{"formula": "F-43m InSb(110) on F-43m CdTe(110)", "experiment": "the interface of InSb with CdTe: valence band offset = 0.87 eV (in size)", "xc": "HSE06", "valence offset (film less substrate) [eV]": 0.76}
{"formula": "TeO3(11-20) [R-3c] grown on Te(10-10) [P3_121]", "xc": "r²SCAN+rVV10 with HSE06 band edges", "valence offset (film less substrate) [eV]": -3.57, "conduction offset (film less substrate) [eV]": -0.84}
{"formula": "I-42d CdSnAs2(100) on P-4m2 CdZnTe2(001) [zincblende (100)], fit 3", "xc": "r²SCAN+rVV10 with HSE06 band edges", "remark": "not checked against measurements", "valence offset (film less substrate) [eV]": 0.47, "conduction offset (film less substrate) [eV]": -0.87}
{"formula": "SeO2(100) [P4_2/mbc] grown on GaPO4(0001) [P3_121]", "xc": "r²SCAN+rVV10 with HSE06 band edges", "valence offset (film less substrate) [eV]": -1.03, "conduction offset (film less substrate) [eV]": -2.72}
{"formula": "AgAlS2(101) [I-42d] grown on Cu2CdGeSe4(001) [I-42m]", "xc": "r²SCAN+rVV10 with HSE06 band edges", "valence offset (film less substrate) [eV]": -0.90, "conduction offset (film less substrate) [eV]": 1.46}
{"formula": "SrY2O4(001) [Pnma] grown on HfO2(100) [P4_2/nmc]", "xc": "r²SCAN+rVV10 with HSE06 band edges", "valence offset (film less substrate) [eV]": 1.18, "conduction offset (film less substrate) [eV]": 0.18}
{"formula": "GaAs(100) [F-43m] grown on BeTe(100) [F-43m], fit 2", "xc": "HSE06", "valence offset (film less substrate) [eV]": -0.14}
{"formula": "F-43m CuCl(110) on F-43m GaP(110)", "xc": "r²SCAN+rVV10", "remark": "not checked against measurements", "valence offset (film less substrate) [eV]": 0.60, "conduction offset (film less substrate) [eV]": -0.28}
{"formula": "MoS2(0001) [P6_3/mmc] grown on MgO2H2(0001) [P-3m1]", "xc": "r²SCAN+rVV10 with HSE06 band edges", "valence offset (film less substrate) [eV]": 0.28, "conduction offset (film less substrate) [eV]": -4.82}
{"formula": "La2TiO5(001) [Pnma] grown on BaB2Se6(001) [Cmce]", "xc": "r²SCAN+rVV10 with HSE06 band edges", "valence offset (film less substrate) [eV]": -0.61, "conduction offset (film less substrate) [eV]": 1.90}
{"formula": "F-43m CuBr(110) on P-4m2 Ga2AsP(112) [zincblende (110)], fit 2", "xc": "HSE06", "remark": "not checked against measurements", "valence offset (film less substrate) [eV]": -0.30, "conduction offset (film less substrate) [eV]": 0.12}
{"formula": "P21/m HfSe3(10-1) on Cm ScAl3N4(010) [wurtzite (11-20)]", "xc": "r²SCAN+rVV10 with HSE06 band edges", "valence offset (film less substrate) [eV]": 1.92, "conduction offset (film less substrate) [eV]": -2.29}
{"formula": "CdS(110) [F-43m] grown on TiS2(0001) [P-3m1]", "xc": "r²SCAN+rVV10 with HSE06 band edges", "valence offset (film less substrate) [eV]": -0.41, "conduction offset (film less substrate) [eV]": 1.09}
{"formula": "F-43m CdSe(111)A on P63/mmc MoSe2(0001)", "xc": "r²SCAN+rVV10 with HSE06 band edges", "valence offset (film less substrate) [eV]": 0.05, "conduction offset (film less substrate) [eV]": 0.04}
{"formula": "ZnGeAs2(100) [I-42d] grown on CdSnP2(100) [I-42d], fit 2", "xc": "r²SCAN+rVV10 with HSE06 band edges", "remark": "not checked against measurements", "valence offset (film less substrate) [eV]": 0.45, "conduction offset (film less substrate) [eV]": 0.27}
{"formula": "CuInSe2(101) [I-42d] grown on La2O2Te(103) [I4/mmm]", "xc": "r²SCAN+rVV10 with HSE06 band edges", "valence offset (film less substrate) [eV]": -0.24, "conduction offset (film less substrate) [eV]": -2.12}